Calculated properties

ωB97X-D3(BJ) predicts that gaseous SeO2F⁻ (singlet, anion of: fluorodioxoselenium) has a r(Se-O) (center to ligand) of 1.624 angstrom, a Se–F distance of 1.849 angstrom, a F–Se–O angle of 100 deg and an angle subtended at Se by two O atoms of 111 deg.

ωB97X-D3(BJ) predicts that gaseous SeO3 (name: selenium trioxide) has a r(Se-O) (center to ligand) of 1.584 angstrom and an angle subtended at Se by two O atoms of 120 deg.

ωB97X-D3(BJ) gives gaseous Se(OEt)⁻ (singlet, anion of: ethoxoselenium) a Se–O distance of 1.879 angstrom.

ωB97X-D3(BJ) predicts that gaseous SeO2⁻ (doublet, anion of: selenium dioxide) has a r(Se-O) (center to ligand) of 1.663 angstrom and an angle subtended at Se by two O atoms of 112 deg.

ωB97X-D3(BJ) gives gaseous Se(OH)⁺ (triplet, cation of: hydroxoselenium) a Se–O distance of 1.685 angstrom.

ωB97X-D3(BJ) gives gaseous Se(OEt)2⁻ (doublet, anion of: diethoxoselenium) a r(Se-O) (center to ligand) of 1.992 angstrom and an angle subtended at Se by two O atoms of 162 deg.

ωB97X-D3(BJ) predicts that gaseous Se(OMe)2 (name: dimethoxoselenium) has a r(Se-O) (center to ligand) of 1.774 angstrom and an angle subtended at Se by two O atoms of 100 deg.

ωB97X-D3(BJ) predicts that gaseous SeOF (name: fluorooxoselenium) has a Se–O distance of 1.605 angstrom, a Se–F distance of 1.750 angstrom and a F–Se–O angle of 105 deg.

ωB97X-D3(BJ) predicts that gaseous SeO2Br⁻ (singlet, anion of: bromodioxoselenium) has a r(Se-O) (center to ligand) of 1.618 angstrom, a Se–Br distance of 2.616 angstrom, a Br–Se–O angle of 102 deg and an angle subtended at Se by two O atoms of 111 deg.

ωB97X-D3(BJ) predicts that gaseous Se(OH)⁻ (singlet, anion of: hydroxoselenium) has a Se–O distance of 1.898 angstrom.

ωB97X-D3(BJ) predicts that gaseous Se(OEt) (name: ethoxoselenium) has a Se–O distance of 1.759 angstrom.